Relaxed structures from a DFT study of interstitial C at the 90° Shockley partial in C (Fd-3m)

They can include metastable forms and reference structures, such as a clean host or a free molecule. Learned potentials proposed many of the starting structures, and made any amorphous part.

The defect in the dipole's cell (C577, charge -2), relaxed in r2SCAN:
577
Lattice="12.3639 -12.4029 0.0097 13.8274 12.4029 -0.0127 0 0 10.0687" pbc="T T T"
C 12.929 -10.567 0.019
C 14.339 -10.039 0.018
C 9.926 -8.509 0.013
C 14.279 -8.497 0.013
C 11.371 -7.986 0.013
C 15.7 -7.968 0.007
C 6.929 -6.459 0.012
C 11.344 -6.435 0.01
C 15.683 -6.447 0.005
C 8.401 -5.919 0.005
C 12.798 -5.926 0.009
C 12.815 -4.382 0.009
C 14.275 -3.881 0.007
C 5.402 -3.849 0.005
C 9.897 -3.839 0.007
C 9.958 -2.285 0.01
C 14.341 -2.339 0.007
C 15.807 -1.851 0.005
C 2.358 -1.816 0.017
C 11.473 -1.789 0.01
C 15.981 -0.313 0.012
C 24.063 -0.269 -0.001
C 2.196 -0.248 0.036
C 11.626 -0.243 0.02
C 17.636 0.136 0.006
C 0.709 0.266 0.021
C 4.982 0.315 0.047
C 13.111 0.256 0.011
C 17.759 1.688 0.019
C 13.259 1.803 0.011
C 22.395 1.799 0.005
C 4.836 1.89 0.006
C 9 1.932 0.016
C 19.343 2.187 0.027
C 14.758 2.302 0.012
C 23.825 2.345 0.001
C 10.433 2.38 0.006
C 14.828 3.849 0.008
C 19.302 3.794 0.016
C 10.489 3.906 0
C 16.32 4.348 0.011
C 11.936 4.399 0.002
C 20.78 4.36 0.006
C 11.954 5.933 -0.002
C 16.327 5.911 0.005
C 13.401 6.442 0
C 17.797 6.436 0.005
C 13.379 7.987 -0.003
C 17.77 8.005 -0.001
C 10.485 8.487 -0.01
C 14.819 8.505 -0.001
C 14.752 10.053 -0.001
C 11.836 10.562 -0.009
C 8.775 0.449 0.174
C 7.274 0.459 0.843
C 6.949 1.945 1.138
C 17.838 -6.446 1.248
C 20.717 -3.966 1.245
C 7.663 -3.811 1.235
C 20.687 -2.476 1.228
C 7.673 -2.231 1.205
C 20.463 0.155 1.196
C 8.329 2.478 1.246
C 5.482 4.455 1.227
C 10.761 -10.574 1.275
C 12.183 -10.047 1.276
C 12.115 -8.501 1.273
C 16.426 -8.474 1.26
C 9.174 -7.997 1.273
C 13.546 -7.984 1.271
C 9.145 -6.434 1.267
C 13.523 -6.445 1.268
C 19.281 -5.959 1.253
C 6.188 -5.938 1.27
C 10.61 -5.916 1.27
C 14.962 -5.937 1.265
C 19.279 -4.464 1.255
C 10.62 -4.36 1.269
C 14.976 -4.411 1.265
C 6.172 -4.348 1.26
C 12.099 -3.86 1.269
C 16.416 -3.925 1.261
C 16.458 -2.406 1.262
C 3.129 -2.324 1.276
C 12.165 -2.314 1.271
C 17.88 -1.976 1.27
C 22.063 -1.873 1.257
C 4.589 -1.763 1.284
C 13.65 -1.815 1.268
C 9.262 -1.738 1.251
C 13.786 -0.268 1.267
C 21.926 -0.3 1.269
C 4.438 -0.201 1.344
C 9.515 -0.188 1.312
C 15.279 0.222 1.258
C 2.894 0.291 1.306
C 10.971 0.284 1.285
C 24.742 0.258 1.262
C 20.162 1.7 1.282
C 11.104 1.834 1.269
C 15.461 1.765 1.265
C 2.716 1.853 1.27
C 17.016 2.241 1.27
C 12.57 2.329 1.268
C 21.611 2.305 1.272
C 4.103 2.4 1.259
C 17.057 3.81 1.266
C 12.641 3.872 1.262
C 21.543 3.859 1.265
C 8.348 3.963 1.252
C 18.558 4.318 1.272
C 9.787 4.431 1.256
C 14.111 4.375 1.263
C 9.797 5.944 1.254
C 14.129 5.923 1.259
C 18.545 5.913 1.263
C 15.592 6.435 1.26
C 11.233 6.451 1.254
C 11.213 7.983 1.251
C 15.566 7.991 1.258
C 12.641 8.502 1.253
C 17.021 8.524 1.259
C 12.579 10.046 1.251
C 13.996 10.571 1.255
C 13.854 12.143 1.259
C 18.109 -0.501 1.379
C 19.56 -0.531 2.116
C 7.371 -0.157 2.317
C 19.938 -1.978 2.415
C 6.208 2.47 2.434
C 12.933 -10.566 2.536
C 14.341 -10.036 2.536
C 9.929 -8.506 2.534
C 14.28 -8.497 2.53
C 11.373 -7.985 2.532
C 15.701 -7.974 2.524
C 6.932 -6.457 2.53
C 15.682 -6.452 2.522
C 11.345 -6.435 2.529
C 8.402 -5.912 2.523
C 12.798 -5.927 2.528
C 17.117 -5.95 2.514
C 12.814 -4.384 2.527
C 17.12 -4.447 2.519
C 8.399 -4.333 2.513
C 18.557 -3.981 2.522
C 14.272 -3.885 2.526
C 5.434 -3.82 2.524
C 9.892 -3.831 2.528
C 18.557 -2.51 2.514
C 22.799 -2.375 2.511
C 9.942 -2.275 2.533
C 14.336 -2.345 2.528
C 5.39 -2.221 2.516
C 15.79 -1.862 2.525
C 2.35 -1.818 2.529
C 11.465 -1.785 2.535
C 7.02 -1.697 2.452
C 15.912 -0.313 2.521
C 24.069 -0.268 2.522
C 2.191 -0.247 2.54
C 11.617 -0.242 2.55
C 17.358 0.128 2.538
C 22.584 0.24 2.517
C 0.716 0.266 2.527
C 13.108 0.257 2.537
C 17.701 1.685 2.537
C 13.26 1.803 2.526
C 22.393 1.807 2.53
C 4.811 1.94 2.525
C 8.968 1.881 2.515
C 14.758 2.302 2.522
C 23.828 2.346 2.524
C 10.418 2.357 2.523
C 19.308 3.795 2.532
C 10.48 3.896 2.516
C 14.83 3.85 2.52
C 6.204 3.965 2.469
C 16.322 4.349 2.52
C 11.933 4.393 2.517
C 20.784 4.365 2.525
C 7.634 4.457 2.503
C 11.952 5.93 2.513
C 16.33 5.915 2.517
C 7.637 5.957 2.509
C 13.4 6.44 2.515
C 17.805 6.44 2.518
C 9.076 6.452 2.512
C 9.064 7.966 2.507
C 13.377 7.984 2.512
C 17.781 8.021 2.514
C 10.486 8.491 2.507
C 14.817 8.503 2.514
C 14.75 10.051 2.513
C 11.839 10.563 2.507
C 8.822 0.32 2.553
C 19.351 2.149 2.568
C 5.032 0.444 2.699
C 19.328 -0.094 3.432
C 6.522 0.454 3.377
C 6.852 1.933 3.669
C 5.486 4.453 3.749
C 10.764 -10.578 3.796
C 12.185 -10.048 3.796
C 12.115 -8.502 3.792
C 16.426 -8.467 3.787
C 9.178 -7.985 3.793
C 13.547 -7.984 3.789
C 9.149 -6.428 3.786
C 13.523 -6.445 3.787
C 17.842 -6.442 3.769
C 6.186 -5.938 3.786
C 10.612 -5.913 3.787
C 14.963 -5.937 3.784
C 19.285 -5.947 3.778
C 6.171 -4.35 3.78
C 10.622 -4.36 3.786
C 14.976 -4.411 3.785
C 19.282 -4.443 3.78
C 12.1 -3.86 3.786
C 16.417 -3.922 3.782
C 20.704 -3.917 3.771
C 7.659 -3.811 3.771
C 16.465 -2.407 3.787
C 20.679 -2.376 3.757
C 3.119 -2.333 3.782
C 12.168 -2.316 3.789
C 7.666 -2.228 3.753
C 17.889 -1.948 3.791
C 22.072 -1.863 3.758
C 4.557 -1.764 3.78
C 13.65 -1.815 3.787
C 9.223 -1.738 3.811
C 18.008 -0.43 3.784
C 13.785 -0.267 3.792
C 21.937 -0.303 3.764
C 4.289 -0.194 3.842
C 15.261 0.225 3.785
C 2.845 0.285 3.809
C 10.921 0.29 3.821
C 24.762 0.254 3.774
C 11.095 1.834 3.788
C 15.449 1.773 3.781
C 2.713 1.857 3.788
C 12.568 2.328 3.782
C 16.988 2.263 3.776
C 21.635 2.344 3.812
C 4.104 2.417 3.787
C 8.294 2.397 3.756
C 17.046 3.823 3.777
C 8.332 3.926 3.761
C 12.64 3.872 3.777
C 21.557 3.879 3.788
C 18.548 4.33 3.781
C 9.777 4.415 3.77
C 14.111 4.374 3.777
C 9.791 5.938 3.768
C 14.129 5.922 3.774
C 18.542 5.916 3.776
C 11.232 6.444 3.768
C 15.59 6.433 3.775
C 11.215 7.973 3.764
C 15.565 7.988 3.772
C 12.643 8.497 3.768
C 17.017 8.519 3.772
C 12.584 10.041 3.766
C 14.002 10.569 3.771
C 13.871 12.142 3.774
C 9.368 -0.192 3.859
C 20.198 1.775 3.895
C 20.485 0.272 4.141
C 6.429 -0.178 4.831
C 14.282 -8.494 5.048
C 15.703 -7.964 5.043
C 6.927 -6.456 5.049
C 11.344 -6.436 5.047
C 15.687 -6.44 5.041
C 8.4 -5.918 5.041
C 12.798 -5.926 5.046
C 17.127 -5.933 5.032
C 12.814 -4.382 5.046
C 17.139 -4.417 5.037
C 8.402 -4.344 5.03
C 14.274 -3.881 5.044
C 18.587 -3.925 5.042
C 5.402 -3.849 5.038
C 9.896 -3.838 5.042
C 22.81 -2.406 5.02
C 5.342 -2.293 5.029
C 9.957 -2.285 5.045
C 14.339 -2.339 5.046
C 11.471 -1.789 5.045
C 15.799 -1.85 5.042
C 6.796 -1.723 4.964
C 15.937 -0.3 5.041
C 24.091 -0.279 5.023
C 17.428 0.175 5.027
C 22.641 0.2 5.001
C 13.106 0.257 5.047
C 17.686 1.727 5.021
C 13.256 1.804 5.043
C 4.837 1.891 5.041
C 14.752 2.306 5.04
C 6.21 2.45 4.966
C 10.434 2.38 5.039
C 10.489 3.907 5.033
C 14.825 3.852 5.038
C 6.201 3.955 4.997
C 7.634 4.446 5.016
C 11.937 4.399 5.034
C 16.315 4.353 5.037
C 20.771 4.365 5.043
C 7.637 5.95 5.02
C 11.955 5.933 5.03
C 16.325 5.913 5.035
C 13.402 6.441 5.032
C 17.795 6.436 5.036
C 9.075 6.451 5.023
C 9.063 7.968 5.023
C 13.38 7.984 5.029
C 17.769 8.005 5.032
C 10.492 8.477 5.016
C 14.82 8.503 5.032
C 14.755 10.051 5.033
C 11.847 10.55 5.02
C 12.934 -10.567 5.056
C 14.343 -10.037 5.055
C 9.924 -8.512 5.053
C 11.371 -7.987 5.051
C 18.615 -2.397 5.05
C 20.059 -1.894 5.091
C 2.36 -1.817 5.051
C 2.201 -0.248 5.072
C 11.623 -0.243 5.056
C 0.719 0.265 5.058
C 4.982 0.316 5.082
C 22.393 1.781 5.053
C 9 1.932 5.05
C 19.278 2.254 5.071
C 23.827 2.339 5.05
C 19.278 3.819 5.05
C 8.776 0.449 5.208
C 20.438 -0.407 5.483
C 7.275 0.459 5.877
C 7.673 -2.231 6.239
C 21.909 -0.427 6.158
C 6.949 1.944 6.172
C 10.765 -10.58 6.31
C 12.186 -10.049 6.312
C 12.116 -8.502 6.308
C 16.428 -8.473 6.295
C 9.158 -8.018 6.308
C 13.549 -7.982 6.306
C 9.134 -6.444 6.302
C 13.526 -6.441 6.303
C 17.841 -6.442 6.283
C 19.283 -5.956 6.288
C 6.184 -5.935 6.306
C 10.605 -5.922 6.305
C 14.969 -5.929 6.3
C 19.285 -4.457 6.293
C 10.617 -4.363 6.304
C 14.985 -4.397 6.299
C 6.17 -4.346 6.296
C 20.715 -3.962 6.311
C 12.098 -3.861 6.305
C 16.434 -3.901 6.296
C 7.662 -3.811 6.27
C 20.709 -2.469 6.33
C 16.488 -2.366 6.297
C 3.129 -2.324 6.311
C 12.164 -2.314 6.307
C 17.934 -1.887 6.298
C 22.109 -1.934 6.286
C 4.589 -1.763 6.319
C 13.649 -1.813 6.305
C 9.261 -1.738 6.286
C 13.781 -0.265 6.307
C 18.056 -0.329 6.279
C 9.515 -0.188 6.348
C 15.265 0.232 6.301
C 24.75 0.25 6.29
C 2.895 0.29 6.342
C 10.971 0.284 6.321
C 11.105 1.834 6.304
C 15.447 1.778 6.3
C 2.718 1.853 6.305
C 21.552 2.227 6.307
C 12.571 2.33 6.303
C 16.983 2.271 6.301
C 4.104 2.401 6.294
C 8.33 2.477 6.28
C 17.039 3.829 6.301
C 21.506 3.827 6.299
C 12.642 3.873 6.297
C 8.349 3.962 6.285
C 18.537 4.342 6.308
C 9.787 4.431 6.287
C 14.111 4.375 6.297
C 5.484 4.456 6.261
C 9.798 5.945 6.286
C 14.129 5.923 6.294
C 18.537 5.922 6.299
C 11.235 6.448 6.288
C 15.591 6.434 6.295
C 11.217 7.975 6.285
C 15.566 7.99 6.293
C 12.644 8.497 6.287
C 17.021 8.523 6.293
C 12.584 10.038 6.284
C 13.999 10.568 6.289
C 13.859 12.139 6.293
C 4.438 -0.201 6.38
C 19.903 1.711 6.362
C 19.528 0.166 6.463
C 7.371 -0.157 7.352
C 17.121 -5.944 7.547
C 8.396 -4.336 7.547
C 18.567 -3.966 7.546
C 7.02 -1.697 7.486
C 24.047 -0.282 7.525
C 17.403 0.172 7.544
C 22.535 0.207 7.498
C 22.363 1.77 7.54
C 8.969 1.881 7.549
C 23.813 2.329 7.547
C 6.208 2.469 7.468
C 10.481 3.895 7.55
C 6.205 3.963 7.502
C 7.635 4.454 7.535
C 11.952 5.929 7.55
C 7.638 5.952 7.541
C 9.081 6.44 7.546
C 13.378 7.983 7.548
C 10.492 8.477 7.548
C 14.817 8.502 7.55
C 14.749 10.05 7.549
C 11.844 10.554 7.541
C 12.933 -10.567 7.57
C 14.342 -10.037 7.571
C 9.917 -8.52 7.563
C 14.281 -8.496 7.564
C 11.368 -7.991 7.564
C 15.703 -7.972 7.558
C 6.924 -6.461 7.563
C 11.342 -6.439 7.562
C 15.686 -6.447 7.556
C 8.395 -5.919 7.557
C 12.798 -5.926 7.561
C 12.815 -4.382 7.561
C 17.129 -4.434 7.55
C 14.277 -3.878 7.558
C 5.433 -3.819 7.559
C 9.89 -3.833 7.562
C 18.581 -2.479 7.552
C 22.814 -2.395 7.554
C 9.941 -2.275 7.567
C 14.343 -2.336 7.559
C 5.389 -2.221 7.551
C 19.969 -1.95 7.604
C 2.35 -1.819 7.565
C 11.465 -1.785 7.57
C 15.805 -1.842 7.557
C 15.938 -0.292 7.559
C 2.19 -0.248 7.577
C 11.617 -0.242 7.587
C 0.712 0.264 7.563
C 8.822 0.32 7.588
C 13.112 0.259 7.577
C 17.666 1.725 7.583
C 13.261 1.804 7.565
C 4.812 1.94 7.56
C 19.265 2.241 7.608
C 14.758 2.305 7.565
C 10.419 2.357 7.557
C 19.271 3.815 7.582
C 14.828 3.852 7.56
C 11.934 4.393 7.553
C 16.317 4.352 7.562
C 20.766 4.354 7.56
C 16.328 5.917 7.557
C 13.401 6.439 7.551
C 17.801 6.444 7.557
C 9.071 7.945 7.55
C 17.779 8.022 7.551
C 5.031 0.443 7.733
C 19.688 -0.461 7.811
C 6.522 0.453 8.411
C 18.14 -0.461 8.705
C 6.852 1.932 8.703
C 10.753 -10.58 8.821
C 12.18 -10.051 8.824
C 12.113 -8.504 8.823
C 16.425 -8.469 8.821
C 9.169 -8.001 8.821
C 13.546 -7.985 8.821
C 9.142 -6.437 8.817
C 13.524 -6.444 8.819
C 17.84 -6.446 8.801
C 19.282 -5.955 8.807
C 6.184 -5.939 8.822
C 10.609 -5.918 8.819
C 14.965 -5.934 8.815
C 19.28 -4.457 8.809
C 6.171 -4.351 8.815
C 10.62 -4.362 8.818
C 14.981 -4.404 8.815
C 20.715 -3.958 8.813
C 12.101 -3.86 8.819
C 16.424 -3.914 8.81
C 7.658 -3.812 8.805
C 20.688 -2.454 8.821
C 16.475 -2.387 8.811
C 3.118 -2.333 8.817
C 12.17 -2.315 8.821
C 7.665 -2.228 8.787
C 17.911 -1.945 8.798
C 22.068 -1.874 8.801
C 4.556 -1.764 8.815
C 13.656 -1.813 8.82
C 9.222 -1.738 8.845
C 13.8 -0.266 8.829
C 21.935 -0.302 8.776
C 15.295 0.228 8.831
C 20.484 0.165 8.836
C 2.843 0.284 8.843
C 24.729 0.254 8.803
C 20.147 1.72 8.835
C 11.095 1.834 8.823
C 15.459 1.772 8.831
C 2.712 1.856 8.822
C 12.569 2.328 8.82
C 16.994 2.254 8.839
C 21.601 2.301 8.814
C 4.103 2.416 8.82
C 8.294 2.396 8.79
C 17.046 3.82 8.829
C 8.332 3.924 8.795
C 12.641 3.872 8.815
C 21.538 3.856 8.813
C 18.543 4.335 8.831
C 9.779 4.41 8.805
C 14.111 4.374 8.816
C 5.485 4.45 8.781
C 9.794 5.928 8.803
C 14.128 5.922 8.812
C 18.539 5.919 8.819
C 11.233 6.442 8.807
C 15.59 6.433 8.813
C 11.216 7.975 8.805
C 15.564 7.988 8.809
C 12.643 8.499 8.806
C 17.016 8.52 8.809
C 12.582 10.045 8.804
C 13.999 10.57 8.807
C 13.856 12.14 8.806
C 4.288 -0.194 8.876
C 9.368 -0.192 8.893
C 10.921 0.29 8.856
C 6.429 -0.178 9.866
C 6.795 -1.724 9.998
C 19.99 -0.437 10.037
C 6.21 2.449 10
C 6.199 3.953 10.031
C 17.119 -5.944 10.063
C 17.127 -4.436 10.067
C 8.403 -4.345 10.063
C 18.565 -3.958 10.067
C 18.58 -2.461 10.067
C 22.796 -2.375 10.066
C 5.342 -2.293 10.064
C 19.991 -1.932 10.059
C 22.596 0.233 10.061
C 7.633 4.444 10.05
C 7.637 5.946 10.053
C 9.08 6.437 10.057
C 9.069 7.943 10.056
